Q: What does PET-OMat-S (machine-learned potential) give for TiCrMo2C2N2 [#164] (2:2 superlattice)?
A: The bulk modulus B is 318 GPa.

Task: estimate the PET-OMAD-S (machine-learned potential) result for SrPt3C [#99].
Answer: bulk modulus B 166 GPa